Computed values

Compound; Case; Functional; Remark; Result
short-circuited WN/wz-Zn0.67Mg0.33O/WN heterostructure (W-terminated electrodes, all layers (0001)-oriented); 8 cation planes thick, ordered alloy with zigzag chains of the rarer cation, NiAs-type WN strained to fit the film, single domain, planes counted from the interface that the polarization points away from; r2SCAN+rVV10; "not checked against measurements; an interface reacted"; "cation–anion polar displacement along the film normal in cation plane 7 0.55 angstrom; cation–anion polar displacement along the film normal in cation plane 8 0.36 angstrom"
(2×1)-reconstructed Si(100) surface with one Si–OH and one Si–H per dimer, all Si–OH on the same side of the row; intact adsorbed GaCl3, adsorbate coverage of 0.85 per nm²; r2SCAN on r2SCAN+rVV10 geometries; the surface is metastable, as it has a lower form; adsorbate-induced VL shift vs. the surface before adsorption 0.85 eV